Simulation summary

Within diffusion Monte Carlo on cohesion (with LDA's fixed nodes), As$_2$SeTe$_2$ [R$\bar{3}$m] is found to have a cohesive energy by diffusion Monte Carlo of 2.60 eV per atom.
Within r²SCAN+rVV10, Nb$_2$S$_4$V [P$\bar{3}$1m] (remark: the magnetic order is undecided) is found to have a largest atomic moment of 2.09 μB, a magnetisation of 0.09 T and a lead of parallel spins over the best other order of -155 meV per magnetic atom.